With r²SCAN, we obtain for LaAsS (Pnma) an electrons per atom (filled shells, S 3p) of 4.7 and a band centre from the valence band top (filled shells, S 3p) of -2.61 eV. Calculations on KW3Cl9 (No. 162) with r2SCAN+U yield an electrons per atom (filled shells, K 3p) of 6.0, a band centre from the valence band top (filled shells, K 3p) of -12.65 eV, an electrons per atom (filled shells, W 5d) of 4.5, a band centre from the valence band top (filled shells, W 5d) of -2.89 eV, an electrons per atom (filled shells, Cl 3p) of 5.4 and a band centre from the valence band top (filled shells, Cl 3p) of -2.97 eV. Calculations on ZrNb2Mo (Immm) with r²SCAN yield an electrons per atom (filled shells, Zr 4d) of 3.0, a band centre from the Fermi level (filled shells, Zr 4d) of -1.70 eV, an electrons per atom (filled shells, Nb 4d) of 4.2, a band centre from the Fermi level (filled shells, Nb 4d) of -1.70 eV, an electrons per atom (filled shells, Mo 4d) of 5.4 and a band centre from the Fermi level (filled shells, Mo 4d) of -1.74 eV. With r²SCAN, we obtain for calcium sulfate hemihydrate (Ca2(SO4)2·H2O) (No. 5) an electrons per atom (filled shells, H 1s) of 0.3, a band centre from the valence band top (filled shells, H 1s) of -6.23 eV, an electrons per atom (filled shells, S 3p) of 1.2, a band centre from the valence band top (filled shells, S 3p) of -5.93 eV, an electrons per atom (filled shells, O 2p) of 5.0 and a band centre from the valence band top (filled shells, O 2p) of -2.68 eV. Calculations on Ca3PtAl3 (C2/m) with r²SCAN yield an electrons per atom (filled shells, Pt 5d) of 9.2, a band centre from the Fermi level (filled shells, Pt 5d) of -3.78 eV, an electrons per atom (filled shells, Al 3p) of 2.7 and a band centre from the Fermi level (filled shells, Al 3p) of -2.04 eV. With r²SCAN, we obtain for Ce5AgSn3 (No. 193) an electrons per atom (filled shells, Ce 5d) of 2.1, a band centre from the Fermi level (filled shells, Ce 5d) of -1.63 eV, an electrons per atom (filled shells, Ce 4f) of 1.1, a band centre from the Fermi level (filled shells, Ce 4f) of -0.45 eV, an electrons per atom (filled shells, Ag 4d) of 9.8 and a band centre from the Fermi level (filled shells, Ag 4d) of -4.89 eV. With r2SCAN+rVV10, we obtain for TmHI2 (No. 160) an electrons per atom (filled shells, Tm 5d) of 2.1, an electrons per atom (filled shells, H 1s) of 1.2, a band centre from the valence band top (filled shells, H 1s) of -2.85 eV, an electrons per atom (filled shells, I 5p) of 5.2 and a band centre from the valence band top (filled shells, I 5p) of -2.10 eV. With r²SCAN, we obtain for Fe2Ir3Zn (P4/mmm) an electrons per atom (filled shells, Fe 3d) of 6.4, a band centre from the Fermi level (filled shells, Fe 3d) of -4.08 eV, an electrons per atom (filled shells, Ir 5d) of 8.2, a band centre from the Fermi level (filled shells, Ir 5d) of -3.16 eV, an electrons per atom (filled shells, Zn 3d) of 10 and a band centre from the Fermi level (filled shells, Zn 3d) of -7.27 eV. Calculations on Y6InTe5 (No. 12) with r2SCAN+rVV10 yield an electrons per atom (filled shells, Te 5s) of 1.6, a band centre from the Fermi level (filled shells, Te 5s) of -12.81 eV, an electrons per atom (filled shells, Te 5p) of 4.5 and a band centre from the Fermi level (filled shells, Te 5p) of -4.47 eV. Calculations on Nb3W2Mo (No. 74) with r²SCAN yield an electrons per atom (filled shells, Nb 4d) of 4.2, a band centre from the Fermi level (filled shells, Nb 4d) of -2.12 eV, an electrons per atom (filled shells, W 5d) of 4.9, a band centre from the Fermi level (filled shells, W 5d) of -2.02 eV, an electrons per atom (filled shells, Mo 4d) of 5.3 and a band centre from the Fermi level (filled shells, Mo 4d) of -1.96 eV. With r²SCAN, we obtain for CaLaON (No. 57) an electrons per atom (filled shells, La 5d) of 1.6, a band centre from the valence band top (filled shells, La 5d) of -2.14 eV, an electrons per atom (filled shells, La 4f) of 0.2, a band centre from the valence band top (filled shells, La 4f) of -1.57 eV, an electrons per atom (filled shells, O 2p) of 5.2 and a band centre from the valence band top (filled shells, O 2p) of -3.30 eV. With r2SCAN+U, we obtain for NaNi2(SeO4)2(OH)·H2O (No. 8) an electrons per atom (filled shells, O 2p) of 5.0 and a band centre from the valence band top (filled shells, O 2p) of -3.11 eV. Calculations on LaAuZn4 (Cmcm) with r²SCAN yield an electrons per atom (filled shells, Zn 3d) of 10 and a band centre from the Fermi level (filled shells, Zn 3d) of -7.34 eV. Calculations on CaCuGa (No. 44) with r²SCAN yield an electrons per atom (filled shells, Cu 3d) of 9.8, a band centre from the Fermi level (filled shells, Cu 3d) of -3.05 eV, an electrons per atom (filled shells, Ga 4s) of 1.5, a band centre from the Fermi level (filled shells, Ga 4s) of -6.16 eV, an electrons per atom (filled shells, Ga 4p) of 3.0 and a band centre from the Fermi level (filled shells, Ga 4p) of -2.03 eV. With r²SCAN, we obtain for Ce2PmSm3N6 (C2/m) an electrons per atom (filled shells, Ce 5d) of 1.7, a band centre from the Fermi level (filled shells, Ce 5d) of -2.96 eV, an electrons per atom (filled shells, Ce 4f) of 1.0, a band centre from the Fermi level (filled shells, Ce 4f) of -1.14 eV, an electrons per atom (filled shells, Pm 5d) of 1.5 and a band centre from the Fermi level (filled shells, Pm 5d) of -2.80 eV. With r2SCAN+U, we obtain for MnTi(SO4)3 (R3c) an electrons per atom (filled shells, Mn 3d) of 5.1, a band centre from the valence band top (filled shells, Mn 3d) of -1.56 eV, an electrons per atom (filled shells, Ti 3d) of 1.9, a band centre from the valence band top (filled shells, Ti 3d) of -5.17 eV, an electrons per atom (filled shells, S 3p) of 1.2 and a band centre from the valence band top (filled shells, S 3p) of -7.26 eV.